| compound | space group | case | functional | remark | result |
|---|---|---|---|---|---|
| amorphous TiO2 with 4.1 OH per nm² | - | inhibitor layer of bis(dimethylamino)dimethylsilane (bound by SiMe2(NMe2)2 + H* → SiC4H12N* + C2H7N), 1.46 nm² cell | ωB97M-V//r2SCAN+rVV10 | r2SCAN+rVV10 missed its lab check on layers' densities and losses; one patch of a glass that a learned potential made | differential adsorption reaction energy per molecule, 0 → 0.7 molecules/nm² (negative = exothermic) -1.41 eV; differential adsorption reaction energy per molecule, 0.7 → 1.4 molecules/nm² (negative = exothermic) -1.49 eV; differential adsorption reaction energy per molecule, 1.4 → 2 molecules/nm² (negative = exothermic) -1.20 eV; differential adsorption reaction energy per molecule, 2 → 2.7 molecules/nm² (negative = exothermic) -0.73 eV |
| wurtzite GaN | P63mc | interstitial H, charge -1, no free-carrier scattering, 1e20 defects/cm³ | HSE06 (partly with r2SCAN force constants) + T-matrix and Boltzmann transport | the same calculation in r2SCAN missed its lab check on dopants that give free carriers; the defect's scattering is probably a little low | mean phonon-defect scattering rate τ⁻¹ at a frequency of 1 THz 0.060 ns⁻¹; mean phonon-defect scattering rate τ⁻¹ at a frequency of 1.5 THz 0.31 ns⁻¹; mean phonon-defect scattering rate τ⁻¹ at a frequency of 2 THz 0.99 ns⁻¹; mean phonon-defect scattering rate τ⁻¹ at a frequency of 3 THz 7.3 ns⁻¹; mean phonon-defect scattering rate τ⁻¹ at a frequency of 4 THz 58 ns⁻¹; mean phonon-defect scattering rate τ⁻¹ at a frequency of 6 THz 32 ns⁻¹ |
| fifth transition state in the aqueous cleavage of the Si-N bond of Si(NH2)3-NHSiH3 (a cluster model of silicon nitride) by HF with H3O⁺ | - | 3 further explicit waters, etchant at 1 mol/L, its parts already together, associative path; at this point: H transfer | ωB97M-V/SMD//B3LYP-D4 | - | bond order (Wiberg) of the Si–N linkage to the departing fragment 0.47; IAO-derived charge of the silicon center 1.78 e; IAO charge on the leaving N -0.94 e |
| bare Ru(0001) | - | O atom (in C3NiO3; bonded to C; O-C 1.14 Å) of the adsorbed product of the step Ni(CO)4 → Ni(CO)3* + CO*, coverage 0.99 per nm² | r2SCAN ΔSCF on r2SCAN+rVV10 geometries | its lab check passed, but had no case like this; the product may have lower forms | BE(O 1s) relative to the Fermi edge with single-line experimental calibration 532.34 eV |
| Ir in place of one Si atom 4.4 Å below the Si-terminated C54-TiSi2(111) surface | - | axes a < b < c | rev-vdW-DF2 | this method missed its lab check on pure metals; the clean surface is partly reconstructed | formation energy of substitutional Ir on the Si site (referenced to the elemental solids) 0.59 eV |
| amorphous SiO2 surface with an OH density of 4.1 nm⁻² | - | reaction AlMe2(OiPr) → AlC4H10O* + CH3* (AlMe2(OiPr) = isopropoxodimethylaluminium), supercell area of 1.45 nm² | rev-vdW-DF2//r2SCAN+rVV10 | not checked against measurements; one patch of a glass that a learned potential made; the slab has a lower form | reaction energy before product desorption, relative to the separated reactants -2.00 eV |
| melt-quenched amorphous InGaZnO4 (quench rate 270 K/ps) | - | O atom (bonded to 1 In and 2 Ga; 1.73 Å from the defect) at interstitial H (charge +1; as a hydroxyl; nearest metals Ga at 2.4 Å, Zn at 2.6 Å, Ga at 2.6 Å, In at 2.7 Å and In at 2.7 Å) | HSE06 on r2SCAN geometries | such values missed their lab check; a learned potential made the glass | NQCC C_Q for ¹⁷O 4.10 MHz |
| the 180° domain wall on (11-20) in wurtzite CuI | - | the armchair inversion boundary | DFT-PBEsol | not checked against measurements; a lower form on the path isn't counted | domain wall energy 19.7 mJ/m²; areal energy barrier for rigid domain-wall motion by one step 66.1 mJ/m² |